formula	symmetry	theory	result
Be3Cd3Se2Te4	P3m1, no. 156	MN12-L	average electron effective mass 0.16 m_e
BiNbTiV	I4/mmm, no. 139	r2SCAN meta-GGA	average DOS within approximately ±0.4 eV of the Fermi level 0.757 states/eV per atom; frequency of the highest optical mode at Γ in the computed cell 254.9 1/cm; excess enthalpy over a mechanical mixture of P4/mmm Ti2VBi and P4/mmm Nb2VBi -3.728 meV per atom